First-principles data

DFT (PBEsol) run on Ag3AuS6 [P1] finished: volume = 19.9 Å3/atom